According to ωB97M-V//r2SCAN+rVV10, methanesulfonic acid adsorbed on methylated amorphous SiO2 with 2.8 Si-CH3/nm² and 1.4 OH/nm² (model of SiOCH) (cell footprint 1.45 nm²) (remark: not checked against measurements; one patch of a glass that a learned potential made; the slab may have a lower form) has a molecular adsorption energy (negative if bound) of -1.00 eV.